DFT results

We ran r2SCAN on the (102) surface of GaAlO3 (Pna21) and found that its E_surf is 1.59 J/m2.

We ran LDA on G-phase Ti6Ni16Ge7(1 0 0) surface (spin-restricted) and found that its E_surf is 2.43 J/m2.